Computed values

GGA-PBE run on CoMn in P-6m2, (11-20) facet, t_film = 7.3 Å (remark: doubtful: it includes the strain energy of another functional's geometry) finished: E_surf = 3.37 J/m2
GGA-PBEsol run on ordered Hf0.5Zr0.5C in R-3m, (11-20) facet, t_film = 9.8 Å finished: E_surf = 3.73 J/m2
GGA-PBE run on body-centered cubic Nb, (110) facet, t_film = 14.0 Å finished: E_surf = 2.09 J/m2; vs experiment: Nb (Im-3m): mean surface energy 2.1 J/m² (high temperature, near melting point)
PET-OMat-S (machine-learned potential) run on CuIrRb3CsC4 in P3m1, (11-20) facet, t_film = 5.5 Å finished: E_surf = 0.12 J/m2
PET-OMat-S+D3(BJ) (machine-learned potential) run on beta-Ga2O3, (100) facet, t_film = 12.1 Å finished: E_surf = 0.73 J/m2
GGA-PBEsol run on B31 NiSi, (100) facet, t_film = 10.2 Å finished: E_surf = 2.43 J/m2
GGA-PBE run on HfTaC2 in P4/mmm, (110) surface, 6.8 Å film (remark: doubtful: it includes the strain energy of another functional's geometry) finished: E_surf = 1.51 J/m2
MEAM (force field) run on D024 TiPd3 in P63/mmc, (0001) surface, 11.3 Å film finished: E_surf = 2.02 J/m2